{"formula": "triclinic lithium thallium gadolinium chloride (LiTl2GdCl6)", "sg": "P-1", "xc": "r2SCAN+rVV10", "E_VBM − E_VBM(opposite spin) [eV]": 0.01, "spin splitting between the conduction band edges [eV]": 0.41}
{"formula": "monoclinic potassium uranium chloride (KUCl4)", "sg": "C2/c", "xc": "r2SCAN+U", "E_VBM − E_VBM(opposite spin) [eV]": 2.27, "spin splitting between the conduction band edges [eV]": 1.12}